First-principles data

With r²SCAN-L, we obtain for NiCu4Si2S7 (space group C2) (at 6 gigapascals) a N(E) within ~0.4 eV of EF of 0.359 states/eV per atom, a DOS spin polarization near EF of -15.50 % and a maximum site-projected spin moment of 1.024 μB.
Calculations on PdIrRaSe6 (space group P-6m2) with r2SCAN (remark: doubtful: the cell's symmetry or starting geometry may have kept it from a lower structure) yield an average volume per atom of 27.9 Å³ per atom.
Calculations on PtCoGeSi (space group P4mm) with r2SCAN yield a bulk elastic modulus of 178 GPa.
Calculations on ordered Ga0.5Al0.5N (space group Pca2_1) with GLLB-SC yield a CBM effective mass of 0.27 m0.